Calculated properties

DFT-r2SCAN gives the (101) facet of BaRh2Se4 (No. 11) (remark: may be polar) a surface energy of 0.64 J m-2.
DFT-r2SCAN gives the (10-1) facet of MgNi14In4SbN4 (No. 11) (spin-restricted) a surface energy of 1.17 J m-2.
DFT-r2SCAN gives the (10-10) facet of AlTi4N4 (No. 194) a surface energy of 2.60 J m-2.
DFT-r2SCAN gives the (11-2) facet of In5Te (No. 8) a surface energy of 0.34 J m-2.
r²SCAN+rVV10 predicts that the (001) facet of HfVO4F (No. 85) has a surface energy of 0.51 J m-2.
DFT-r2SCAN gives the (01-12) surface of Cu3Zn2Al3 (R-3m) a surface energy of 1.22 J m-2.
DFT-r2SCAN predicts that the (114) facet of Mg3B2N4 (No. 68) has a surface energy of 0.86 J m-2.
DFT-r2SCAN predicts that the (010) facet of Ni4IrN (No. 65) has a surface energy of 0.78 J m-2.
DFT-r2SCAN predicts that the (10-11) facet of barium difluoride (No. 189) has a surface energy of 0.55 J m-2. Experiment gives BaF2 (Fm-3m) a surface energy of 0.28 J/m² (experimental).
DFT-PBEsol gives the (001) facet of BaSrScGaSnO3 (No. 129) a surface energy of 0.60 J m-2.
DFT-r2SCAN gives the (01-15) surface of ZrFe3 (R-3m) a surface energy of 2.44 J m-2.
DFT-r2SCAN predicts that the (11-1) facet of AgInZrF8 (No. 15) (remark: perhaps lowered by a distortion) has a surface energy of 0.40 J m-2.
r²SCAN+rVV10 gives the (20-1) facet of K3SbO (No. 8) (remark: may be polar) a surface energy of 0.29 J m-2.
DFT-r2SCAN gives the (11-1) facet of gallium antimonate (No. 14) a surface energy of 1.20 J m-2.
DFT-r2SCAN predicts that the (40-1) facet of La2BC (No. 12) has a surface energy of 0.75 J m-2.
DFT-r2SCAN gives the (11-23) surface of Ta5N6 (P63/mcm) a surface energy of 2.22 J m-2.
r²SCAN+rVV10 predicts that the (010) facet of Zn2InAsSe2 (No. 44) has a surface energy of 0.51 J m-2.
DFT-r2SCAN predicts that the (110) facet of Mg2CdSb2 (No. 73) (remark: may be polar) has a surface energy of 0.56 J m-2.
r²SCAN+rVV10 predicts that the (001) surface of SrCu2SiS4 (I-42m) has a surface energy of 0.50 J m-2.
DFT-r2SCAN predicts that the (100) facet of AcNi2Sb2 (No. 129) (spin-restricted) has a surface energy of 0.84 J m-2.
DFT-r2SCAN predicts that the (100) facet of Ba4Be4Ge19 (No. 217) has a surface energy of 0.96 J m-2.
DFT-r2SCAN gives the (010) facet of Mg17Zn5Ga2Se24 (No. 6) (remark: may be polar) a surface energy of 0.50 J m-2.
DFT-r2SCAN predicts that the (01-1) surface of Nb7Mo4ReO32 (P1) (remark: perhaps lowered by a distortion) has a surface energy of 0.66 J m-2.
r²SCAN+rVV10 predicts that the (11-1) facet of clinopyroxene calcium magnesium disilicate has a surface energy of 1.40 J m-2.